At the r2SCAN+rVV10 shifted to the HSE06 gap level, C18H20CuN6O8 in P-1 shows a refractive index at 589 nm (at 12° from b) of 1.49, a refractive index at 589 nm (at 20° from a) of 1.79 and a refractive index at 589 nm (at 25° from c) of 1.92.

According to r2SCAN+U shifted to the HSE06 gap, MnHf4P6O24 in R-3, no. 148 has a refractive index at 589 nm (across c) of 1.67 and a refractive index at 589 nm (along c) of 1.68.

At the r2SCAN shifted to the HSE06 gap level, ThHfN2Se in P21/m shows a refractive index at 589 nm (at 12° from a) of 2.60, a refractive index at 589 nm (along b) of 2.69 and a refractive index at 589 nm (at 39° from c) of 2.76.

According to r2SCAN shifted to the HSE06 gap, RbLiSO3·2H2O in Cm has a refractive index at 589 nm (at 44° from c) of 1.53, a refractive index at 589 nm (at 26° from a) of 1.57 and a refractive index at 589 nm (along b) of 1.57.

According to r2SCAN shifted to the HSE06 gap, CsKRuO4 in P21/m has a refractive index at 589 nm (perpendicular to the ab plane) of 1.88, a refractive index at 589 nm (at 7° from a) of 1.93 and a refractive index at 589 nm (at 7° from b) of 1.96.

According to r2SCAN+rVV10 shifted to the HSE06 gap, HgYKSe3 in Cmcm, no. 63 has a refractive index at 589 nm (along a) of 2.74, a refractive index at 589 nm (along b) of 2.59 and a refractive index at 589 nm (along c) of 2.83.

According to r2SCAN+U shifted to the HSE06 gap, CrFe2O4 in P4_1, no. 76 has a refractive index at 589 nm (across c) of 2.45 and a refractive index at 589 nm (along c) of 2.44.

According to r2SCAN shifted to the HSE06 gap + SOC, HgPbTl2O2 in P2_1/m, no. 11 has a refractive index at 589 nm (at 4° from a) of 3.42, a refractive index at 589 nm (along b) of 3.61 and a refractive index at 589 nm (nearly perpendicular to the ab plane) of 3.84.

Measurements on MnS2 (hauerite, Pa-3) find a refractive index of 2.69 (at 671 nm). At the r2SCAN+rVV10 shifted to the HSE06 gap level, MnS2 in R-3m, no. 166 shows a refractive index at 589 nm (across c) of 4.98 and a refractive index at 589 nm (along c) of 3.96.

At the r2SCAN+rVV10 shifted to the HSE06 gap level, C16H28N2O5 in P1 shows a refractive index at 589 nm (at 32° from b) of 1.59, a refractive index at 589 nm (at 41° from a) of 1.60 and a refractive index at 589 nm (at 34° from c) of 1.68.

At the r2SCAN shifted to the HSE06 gap level, CuLiCs2H4 in Fddd, no. 70 shows a refractive index at 589 nm (along a) of 1.99, a refractive index at 589 nm (along b) of 1.96 and a refractive index at 589 nm (along c) of 1.92.

According to r2SCAN shifted to the HSE06 gap, Li6NICl2 in C2/m, no. 12 has a refractive index at 589 nm (at 23° from c) of 1.82, a refractive index at 589 nm (along b) of 1.87 and a refractive index at 589 nm (at 13° from a) of 1.88.

At the r2SCAN+rVV10 shifted to the HSE06 gap level, C16H14ClNO4 in P-1, no. 2 shows a refractive index at 589 nm (at 45° from b) of 1.60, a refractive index at 589 nm (at 50° from b) of 1.93 and a refractive index at 589 nm (at 41° from a) of 2.03.

According to r2SCAN+rVV10 shifted to the HSE06 gap, AlBa3S4Cl in Pnma, no. 62 has a refractive index at 589 nm (along a) of 2.16, a refractive index at 589 nm (along b) of 2.18 and a refractive index at 589 nm (along c) of 2.14.

According to r2SCAN+rVV10 shifted to the HSE06 gap, RbZnInAs2 in C2/m has a refractive index at 589 nm (along c) of 3.18, a refractive index at 589 nm (along b) of 3.40 and a refractive index at 589 nm (perpendicular to the bc plane) of 3.87.

At the r2SCAN shifted to the HSE06 gap level, RbCoRhS3 in P21/m shows a refractive index at 589 nm (at 23° from a) of 2.47, a refractive index at 589 nm (at 39° from b) of 3.26 and a refractive index at 589 nm (at 51° from b) of 3.88.

According to r2SCAN+rVV10 shifted to the HSE06 gap, Cu2CdSnTe4 in I-42m has a refractive index at 589 nm (across c) of 2.91 and a refractive index at 589 nm (along c) of 2.96.

At the r2SCAN+rVV10 shifted to the HSE06 gap level, C6H13NO2 in P1, no. 1 shows a refractive index at 589 nm (at 30° from c) of 1.54, a refractive index at 589 nm (at 18° from b) of 1.59 and a refractive index at 589 nm (at 24° from a) of 1.63.

According to r2SCAN+rVV10 shifted to the HSE06 gap, PtCu2Cl6 in R-3, no. 148 has a refractive index at 589 nm (across c) of 5.21 and a refractive index at 589 nm (along c) of 3.32.

At the r2SCAN shifted to the HSE06 gap level, Nb6SrK2F18 in R-3, no. 148 shows a refractive index at 589 nm (across c) of 3.27 and a refractive index at 589 nm (along c) of 3.52.

According to r2SCAN shifted to the HSE06 gap, Pd2RbF5 in Imma, no. 74 has a refractive index at 589 nm (along a) of 1.76, a refractive index at 589 nm (along b) of 1.85 and a refractive index at 589 nm (along c) of 1.85.

At the r2SCAN+rVV10 shifted to the HSE06 gap level, Sc3MnRb3S8 in R-3m, no. 166 shows a refractive index at 589 nm (across c) of 2.74 and a refractive index at 589 nm (along c) of 2.47.

At the r2SCAN shifted to the HSE06 gap level, TaCuF6 in I4/m, no. 87 shows a refractive index at 589 nm (across c) of 1.87 and a refractive index at 589 nm (along c) of 1.72.

According to r2SCAN+U shifted to the HSE06 gap, Ba2Fe2Ti4O13 in C2/m has a refractive index at 589 nm (along a) of 2.17, a refractive index at 589 nm (along b) of 2.22 and a refractive index at 589 nm (perpendicular to the ab plane) of 2.27.